Calculated properties

formula  case  method  remark  result
4-layer stack of BN in Ab Ca Ab Bc stacking  stacking sequence read from the bottom up, capital letters denote anions  rev-vdW-DF2  not checked against measurements  mean electrostatic potential at layer 2's atoms minus layer 1's (from the bottom) -103.1 mV; mean electrostatic potential at layer 3's atoms minus layer 2's (from the bottom) 136.3 mV; mean electrostatic potential at layer 4's atoms minus layer 3's (from the bottom) 108.1 mV
a 5-layer stack of MoS2 in AbA CaC AbA BaB AbA stacking  sites lettered from the bottom, anions in capitals  optB86b-vdW  not checked against measurements  mean electrostatic potential at layer 2's atoms minus layer 1's (from the bottom) 65.3 mV; mean electrostatic potential at layer 3's atoms minus layer 2's (from the bottom) -58.1 mV; mean electrostatic potential at layer 4's atoms minus layer 3's (from the bottom) -1.6 mV; mean electrostatic potential at layer 5's atoms minus layer 4's (from the bottom) -7.6 mV
5-layer stack of WSe2 in AbA BcB CaC BcB AbA stacking  stacking sequence read from the bottom up, capital letters denote anions  HSE06 on r2SCAN+rVV10 geometries  not checked against measurements  mean electrostatic potential at layer 2's atoms minus layer 1's (from the bottom) -37.1 mV; mean electrostatic potential at layer 3's atoms minus layer 2's (from the bottom) -44.6 mV; mean electrostatic potential at layer 4's atoms minus layer 3's (from the bottom) 44.5 mV; mean electrostatic potential at layer 5's atoms minus layer 4's (from the bottom) 37.1 mV
3-layer WS<sub>2</sub> with AbA BaB AbA stacking  stacking sequence read from the bottom up, capital letters denote anions  rev-vdW-DF2 with spin-orbit coupling  not checked against measurements  mean electrostatic potential at layer 2's atoms minus layer 1's (from the bottom) 8.0 mV; mean electrostatic potential at layer 3's atoms minus layer 2's (from the bottom) -8.0 mV